| Formula | Space group | Theory | Result |
|---|---|---|---|
| sodium plutonium zirconium telluride (Na2PuZrTe4) | P2/m | r2SCAN+rVV10 | Bader volume averaged over Na sites 10.0 Å^3; Bader volume averaged over Pu sites 22.9 Å^3; Bader volume averaged over Zr sites 16.6 Å^3; Bader volume averaged over Te sites 45.4 Å^3 |
| NaGd(NH2)4 | C2/c | r²SCAN | Bader volume averaged over Na sites 9.1 Å^3; Bader volume averaged over Gd sites 15.7 Å^3; Bader volume averaged over N sites 19.0 Å^3; Bader volume averaged over H sites 4.7 Å^3 |
| potassium lead iodide (K6PbI8) | Fm-3m | r2SCAN+rVV10 | Bader volume averaged over K sites 22.9 Å^3; Bader volume averaged over Pb sites 27.3 Å^3; Bader volume averaged over I sites 59.6 Å^3 |
| K5Tl(CO3)Se3 | P-1 | r²SCAN | Bader volume averaged over K sites 21.0 Å^3; Bader volume averaged over Tl sites 25.4 Å^3; Bader volume averaged over C sites 3.7 Å^3; Bader volume averaged over O sites 17.8 Å^3; Bader volume averaged over Se sites 41.9 Å^3 |
| intermetallic Ta2NbAu | P4/mmm | r²SCAN | Bader volume averaged over Ta sites 16.5 Å^3; Bader volume averaged over Nb sites 16.1 Å^3; Bader volume averaged over Au sites 21.8 Å^3 |
| NiTeO4 | Imma | r2SCAN+U | Bader volume averaged over Ni sites 9.3 Å^3; Bader volume averaged over Te sites 9.2 Å^3; Bader volume averaged over O sites 14.9 Å^3 |
| C19H8AuCl10Tl | P-1 | r2SCAN+rVV10 | Bader volume averaged over Tl sites 30.3 Å^3; Bader volume averaged over Au sites 26.0 Å^3; Bader volume averaged over C sites 9.6 Å^3; Bader volume averaged over H sites 6.8 Å^3; Bader volume averaged over Cl sites 28.1 Å^3 |
| scandium germanide (ScGe2) | Cmcm | r²SCAN | Bader volume averaged over Sc sites 11.3 Å^3; Bader volume averaged over Ge sites 22.0 Å^3 |